Computed values

- wurtzite GaN doped with 50% Sc on the cation sites, (0001) film, biaxial strain ε = -3%, one quasi-random cation arrangement in a Ga24Sc24N48 cell: r²SCAN (remark: not checked against measurements) a-axis length 3.282 Å, c-axis length 5.350 Å
- Mo(110) with half a monolayer of O adsorbed at three-fold hollows in a (2×1) pattern, Si atom (in C2H8NSi; bonded to 2 H and N, and to O of the surface) of reacted SiH3(NMe2) (split into C2H8NSi (on Mo and O) and H (on Mo)), 0.89 nm⁻² coverage: r²SCAN on r²SCAN+rVV10 geometries (remark: other products may be lower) Bader charge on Si in the ground state 2.87 e, atoms-in-molecules (AIM) charge on Si with the core vacancy present and its charge counted 2.39 e, adsorbate Bader electron gain in the core-hole state (overstates charge transfer) 0.56
- gas-phase dissociative electron attachment e⁻ + MeCp → C6H6 (SMILES CC1=CC=C[C]1) + H⁻, parent molecule: methylcyclopentadienyl radical: r²SCAN-D4//ωB97X-D3(BJ) (remark: not checked against measurements) thermochemical threshold at 0 K 4.01 eV
- bare Ru(0001) surface, reaction Ru(acac)2(CO)2 → Ru(acac)2(CO)* + CO* (Ru(acac)2(CO)2 = bis(acetylacetonato)dicarbonylruthenium) at a full inhibitor layer of (dimethylamino)trimethylsilane (bound by SiMe3(NMe2) → SiC5H14N* + ½ H2; 1.9 per nm²), less one molecule per cell,, 10 Pa gas pressure, 1.57 nm² cell: transition-state theory on r²SCAN+rVV10 (remark: not checked against measurements; from a constrained structure, not a true saddle; the inhibitors move aside, over an unknown barrier; with estimated vibrations) log10 of the net rate per site in s⁻¹ at 150 °C, ignoring competing reactions 4.1, log10 of the net rate per site in s⁻¹ at 250 °C, ignoring competing reactions 4.1, log10 of the net rate per site in s⁻¹ at 350 °C, ignoring competing reactions 4.0
- dissociative (e,2e) ionization of gas-phase SnO(OH)2 to OH⁺ and neutral SnO(OH): r²SCAN-D4//ωB97X-D3(BJ) (remark: not checked against measurements) thermochemical threshold at 0 K 15.86 eV
- single gas-phase pair of neutral V and Cd atoms, collision: head-on, energy: CM frame, electronic state: lowest found: scalar-relativistic r²SCAN (remark: not checked against measurements) minimum approach distance at an energy of 300 eV 0.827 Å, minimum approach distance at an energy of 1000 eV 0.604 Å, minimum approach distance at an energy of 3000 eV 0.4198 Å
- Ta2N (tantalum heminitride) (space group P-31m, #162), Mn diffusion via vacancies, replacing tantalum, with a tantalum-site vacancy as its partner: PBEsol on r²SCAN geometries (remark: not checked against measurements) vacancy–solute binding energy, positive for attraction 0.30 eV
- clean Si(001)-2×1 with one P atom at the nearest top-layer site of the same type, not bonded to the site, reaction AsH3(g) → AsH2* + H* (dissociative adsorption) at the two atoms of one dimer (bare Si and bare Si), 2.36 nm² surface cell: rev-vdW-DF2//r²SCAN+rVV10 (remark: r2SCAN+rVV10 missed its lab check on barriers) ΔE_TS with reactants at infinite separation as reference -0.27 eV, reverse barrier height E_b,rev 2.06 eV
- amorphous multicomponent oxide with In, Ga and Zn cations in a mole ratio of 3:1:2, In atom (bonded to 5 O; 3.50 Å from the defect) at interstitial H (charge -1; as H on metal; nearest metals In at 1.8 Å, Zn at 1.8 Å, In at 2.8 Å, Zn at 2.8 Å and Zn at 3.0 Å): r²SCAN (remark: such values missed their lab check, which had only other elements; a learned potential made the glass; usually not the lowest form at this charge; includes a lasting rearrangement of the glass) ¹¹⁵In quadrupole coupling C_Q (eQV_zz/h) 294 MHz, EFG asymmetry parameter η 0.46
- bare amorphous InGaZnO4: HSE06//r²SCAN+rVV10 (remark: one small patch, and a learned potential made the glass; a thin slab's edges, which may be those of its other face) E_V relative to E_vac -8.01 eV, CBM energy relative to vacuum -4.99 eV
- ordered Hf0.5Zr0.5O2 (space group P-1, #2), H dopant on an O site, chemically ordered alloy, 2i lattice site, neighbour shell of 1 Hf, 2 Zr and 1 O with mean radius 2.20 Å: DD-RSH-CAM (remark: the carriers may be the host's own; a charge may not be stable; this method missed its lab check on levels) PL FWHM (300 K, hole capture, initial charge 0) 0.65 eV
- dissociation step *Al(C2H5)Cl2 → *AlCl2 + *C2H5 on the (110) facet of RhAl terminated by both Al and Rh: r²SCAN+rVV10//rev-vdW-DF2 (remark: this method puts whole depositions too far uphill) reaction energy for separately adsorbed reactants and products 0.23 eV
- BH3 adsorbed on α-cristobalite SiO2(101) with 2.4 OSiMe3 and 2.4 OH per nm², coverage 0.61 per nm², intact: r²SCAN+rVV10 (remark: not checked against measurements; distant slab atoms move, so it may depend on the cell's size; one of several forms of this termination; counts from the monomer, though the vapour can be largely dimers; at best metastable, as a reacted form is lower in r2SCAN+rVV10) adsorption energy, negative when adsorption is favourable -0.82 eV
- hydroxylated (1-102) face of α-Al2O3 with 4.1 singly coordinated and 4.1 multiply coordinated OH groups per nm², band of the O-H stretch of hydrogen-bonded OH bonded to three Al (5 modes per cell), cell area 1.2 nm²: r²SCAN+rVV10 (remark: such values missed their lab check in r2SCAN+rVV10; rough for a hydrogen-bonded group) band position with Morse anharmonic correction 2520 1/cm
- gaseous SiH3(nPr): PBE0-D3(BJ) Si-H bond length (central atom to ligand) 1.489 Å, Si-C bond length (central atom to ligand) 1.875 Å, intrinsic atomic orbital (IAO) charge of the central Si atom 0.64 e, q(Si) of the central atom from Bader analysis 2.71 e
- hydroxylated monoclinic HfO2(-111) surface with terminal and bridging OH densities of 2.3 and 2.3 nm⁻², respectively, reaction O-H* + Zr(NMe2)4 → O-Zr(NMe2)3* + HNMe2 (first ligand exchange), 1.31 nm² surface cell: HSE06-D3(BJ)//r²SCAN+rVV10 (remark: r2SCAN+rVV10 missed its lab check on barriers) surface reaction barrier from the adsorbed reactant, E_act 0.06 eV, ΔE_TS with reactants at infinite separation as reference -3.18 eV, reverse activation energy from the adsorbed products 0.37 eV
- Ru in place of one Cu atom in the top plane of the Cu(111) surface: r²SCAN+rVV10 on rescaled rev-vdW-DF2 geometries (remark: the same calculation in rev-vdW-DF2 missed its lab check on pure metals) energy to replace one copper atom with ruthenium using the elemental solids as reservoirs 1.38 eV, solute segregation energy (zero at the corresponding site 4.1 Å deep, negative where this site is more stable) 0.38 eV
- an isolated pair of neutral P and Bi atoms, lowest electronic state found, spin-unrestricted: scalar-relativistic ωB97M-V (remark: unlike r2SCAN's) net number of unpaired spins at a separation of 0.6 Å 0.00
- elementary step COOH* + * → CO2* + H* on Ni(111): optB88-vdW//rev-vdW-DF2 (remark: not checked against measurements) reaction energy for separately adsorbed reactants and products -0.18 eV
- amorphous In-Ga-Zn oxide (In:Ga:Zn = 4:2:3), hydroxyl's O at interstitial H (charge -1; with two electrons trapped on metals): r²SCAN ΔSCF (remark: a learned potential made the glass; without the cell's charged background, about 0.2 eV higher per unit of positive charge; most sites may ionize in a larger cell; some sites include a lasting rearrangement of the glass; most sites are probably less stable than at charge +1) O 1s ⟨ΔE_b⟩ over 23 sites (zero at the mean O binding energy of the film without defects) 1.09 eV, E_b(O 1s, lowest of 23 sites) − E_b(O 1s, defect-free film mean) 0.53 eV, O 1s BE shift vs. the defect-free film's O mean (highest of 23 sites) 1.89 eV, mean core-level binding-energy shift ΔE_B of O 1s (3 sites bonded to 1 Ga and 1 Zn, zero at the O average of the defect-free film) 1.29 eV, mean O 1s core-level binding-energy shift over the 4 sites bonded to 2 In (relative to the O mean in the defect-free film) 0.88 eV, mean core-level binding-energy shift ΔE_B of O 1s (5 sites bonded to 2 In and 1 Zn, zero at the O average of the defect-free film) 0.99 eV
- single gas-phase pair of neutral F and Ar atoms, lowest-energy state found, μ > 0 for Ar(δ+) polarity: scalar-relativistic r²SCAN dipole moment at R = 2.4 Å 0.92 D
- N vacancy near the interface, SiO2 on Si3N4, within a-Si3N4, 0.3 Å beyond interface 2, first shell of 3 Si: r²SCAN (remark: one site in one model; the same calculation in HSE06 missed its lab check) (+1/-1) charge transition level above the a-Si3N4 VBM 2.03 eV
- TiB2 (titanium diboride) (space group P6/mmm, #191), Ti vacancy hopping, host-atom diffusion: PBEsol on r²SCAN geometries (remark: not checked against measurements; activation energies built on it missed their lab check) barrier to migration parallel to the (001) plane 6.20 eV, upper limit on the migration energy for diffusion in all three dimensions 8.74 eV
- amorphous In-Ga-Zn oxide (In:Ga:Zn = 5:1:6), In atom (neighbours O at 2.05, 2.12, 2.17, 2.17 and 2.20 Å; nearest metal Zn at 2.96 Å; 2.46 Å from the defect) at an O vacancy (charge +2; the missing O was bonded to 3 In; nearest metals In at 2.3 Å, In at 2.5 Å, In at 3.0 Å, In at 3.2 Å and In at 3.3 Å): r²SCAN ΔSCF (remark: not checked against measurements; a learned potential made the glass; includes a lasting rearrangement of the glass; without the cell's charged background, about 0.2 eV higher per unit of positive charge) indium 3d core-level binding energy minus its mean value in the film without defects 0.31 eV
- dissociative electron capture by gaseous SiOI2 to give SiOI + I⁻: ωB97M-V//ωB97X-D3(BJ) (remark: not checked against measurements) thermochemical threshold at 0 K -0.31 eV
- single gas-phase pair of neutral B and Re atoms, lowest electronic state found, relative to the separated-atom limit: scalar-relativistic ωB97M-V (remark: not checked against measurements) E_int at R = 0.2 Å 5997.1 eV, E_int at R = 0.25 Å 3651.8 eV, E_int at R = 0.3 Å 2385.1 eV, E_int at R = 0.35 Å 1618.4 eV, E_int at R = 0.4 Å 1125.0 eV, E_int at R = 0.45 Å 800.7 eV
- gaseous MoO2I2: PBE0-D3(BJ) electric dipole moment 1.80 D, HOMO energy, E_HOMO -8.28 eV, calculated frontier orbital energy gap 4.35 eV, zero point energy 21.2 kJ mol⁻¹, absolute entropy at 298 K (standard state) 374 J/(mol K), wavenumber of the strongest IR-active mode in the harmonic approximation 1023 1/cm
- SO2/Si(100)-(2×1)-Cl (one Cl bonded to each dimer atom), molecularly adsorbed at 0.85 per nm²: rev-vdW-DF2//r²SCAN+rVV10 (remark: not checked against measurements; at best metastable, as a reacted form is lower in r2SCAN+rVV10) adsorption energy, negative when adsorption is favourable -0.16 eV
- GaP (gallium monophosphide), Ga interstitial, most stable configuration of each charge state: HSE06 (remark: not checked against measurements) change in charged-state formation energy at E_F = VBM, q = +2, hydrostatic ΔV/V = -1.5% 186 meV, change in charged-state formation energy at E_F = VBM, q = +2, hydrostatic ΔV/V = +1.5% -180 meV, strain-induced shift in formation energy under -2% in-plane biaxial strain on (001), q = +2, E_F = E_VBM 440 meV, strain-induced shift in formation energy under +2% in-plane biaxial strain on (001), q = +2, E_F = E_VBM -7 meV, ΔE_f (q = +2, E_F = E_VBM) at -1% strain under uniaxial stress along [110] 187 meV, ΔE_f (q = +2, E_F = E_VBM) at +1% strain under uniaxial stress along [110] -2 meV
- P21/c monoclinic phase of Hf0.5Zr0.5O2 with Eu dopants at 6.25% of cation sites and charge-neutralizing O vacancies at 1.56% of sites, relaxed lattice parameters and positions (zero stress), one Hf15Zr15Eu2O63 SQS, no configurational averaging: r²SCAN+rVV10 β angle 99.0 degrees, V per cation 35.14 Å^3
- hydroxylated anatase TiO2(001) at a terminal OH coverage of 4.7 nm⁻², N atom (in C6H18N3Ti; bonded to 2 C and Ti; one of 3 alike) of the adsorbed product of the step O-H* + Ti(NMe2)4 → O-Ti(NMe2)3* + HNMe2, 0.78 nm⁻² coverage: r²SCAN on r²SCAN+rVV10 geometries (remark: the real surface's full reconstruction is left out; the product may have lower forms) Bader charge on N in the ground state -1.25 e, atoms-in-molecules (AIM) charge on N with the core vacancy present and its charge counted -1.18 e, adsorbate Bader electron gain in the core-hole state (overstates charge transfer) 0.12
- beta-Si3N4 (space group P63/m), vacancy of Si, charge -1, spin 1/2, about C1 symmetry, nucleus: N with 2 Si at 1.63 Å, 3.18 Å from the atom with the most spin: DD-PBE0 on HSE06 geometries ¹⁴N isotropic hyperfine coupling constant 6.26 MHz, b(¹⁴N) in A∥ = a + 2b 1.35 MHz, ¹⁴N NQCC 0.89 MHz, Voronoi spin population of the atom 0.026 electrons